First-principles data

Within HSE06 hybrid DFT, lead magnesium tungsten oxide (Pb$_{2}$MgWO$_{6}$) (R3, no. 146) is found to have a static dielectric constant of 97. In experiments on Pb2MgWO6 (Pnma), the static permittivity is 140 (ceramic, 298 K, approximate value).
Within r²SCAN+rVV10, rubidium palladium selenide (RbPd$_{2}$Se$_{3}$) (R-3m, no. 166) is found to have a static dielectric constant of 12.